First-principles data

Formula  Case  Functional  Remark  Average interfacial Mo-Ta bond length (added atoms to substrate) [angstrom]
bcc Mo(211) under a thin melt-quenched Ta layer  layer of 25 atoms per nm², mean of 2 samples, 146 Å² surface cell  r²SCAN  a learned potential made the layer  3.00